At the r²SCAN level, Ag6 In2 Zn1 in P4$_{2}$/mnm shows a volume of 17.9 Å³/atom.